Calculated properties

tetragonal AgGaS$_2$ by DFT (r2SCAN) -> first-order pressure coefficient of the electronic gap 46.8 meV/GPa, calculated dE_g/d ln V -3.20 eV, calculated dE_g^dir/d ln V -3.20 eV, inverse volume compressibility 68.4 GPa [experiment: bulk modulus 67 GPa (chalcopyrite)]